DFT results

Crystal	Space group	System	Method	Remark	Substitution energy [eV]
Zn$_3$BeTe$_4$	P-4m2, No. 115	substitutional P on the Te site (next to 2 Be and 2 Zn), 1/16 substitution	HSE06	doubtful: it includes the strain energy of another functional's geometry	1.7
Cu$_4$Ag$_5$	C2/m, No. 12	substitutional Mg on the Ag site (site 2 of 3), 1/20 substitution	r2SCAN	-	-0.5
Pt$_2$YGe$_2$	Cmme, No. 67	substitutional As on the Ge site (4-fold site), 1/12 substitution	HSE06	doubtful: it includes the strain energy of another functional's geometry	0.2
PtSn$_2$Zr$_2$S$_{10}$	P-3m1, No. 164	substitutional Sc on the Zr site, 1/6 substitution	PET-OMat-S+D3(BJ) (machine-learned potential)	-	0.3
Nb$_5$Si$_3$	Fmmm, No. 69	substitutional Ga on the Si site (9-fold site), 1/12 substitution	HSE06	-	0.9
Ba$_2$HgSbBi	Cmc2$_1$, No. 36	substitutional Se on the Sb site, 1/6 substitution	SCAN+rVV10	doubtful: it includes the strain energy of another functional's geometry	-1.8
α-CdCs$_2$I$_4$	-	substitutional Ca on the Cd site, 1/4 substitution	PBEsol	-	-2.4
Al$_3$V$_5$	C2/m, No. 12	substitutional W on the vanadium site (next to 4 Al and 8 V), 1/20 substitution	PET-OMat-S (machine-learned potential)	-	0.4